1. ScZrIn, film, in (100) orientation,, about 8 Å thick, with Pb for the outermost In: PBEsol mean nearest-neighbour (NN) spacing 2.982 Å, geometric thickness (center to center of the outermost atoms) 6.984 Å, substituent–host NN distance in the slab 3.214 Å
2. Cs2TiClBr5 (space group I4mm): HISS+SOC computed VBM–CBM gap 3.24 eV
3. PdFe4Ni2 (space group P-1): PBEsol magnetization M 1.73 μB per atom
4. Cs2KRhF6 (space group Fm-3m), (110) surface, 6.4 Å film: r2SCAN+SOC (remark: doubtful: it includes the strain energy of another functional's geometry) surface formation energy 0.38 J/m^2
5. WMoAl2(110) slab (space group P4mm), 6.8 Å film: HSE06 workfunction 4.57 eV
6. BaPd2P (space group I41/amd): r2SCAN+SOC near-Fermi-level density of states (DOS, window half-width ≈ 0.4 eV) 0.362 states/eV per atom
7. Pd2NiSn (space group P4/mmm): SevenNet-l3i5 (machine-learned potential) average volume per atom 15.5 Å³/atom
8. Ag2CdSnTe3Se (space group Cm): PET-OMat-S+D3(BJ) (machine-learned potential) bulk modulus K 41 GPa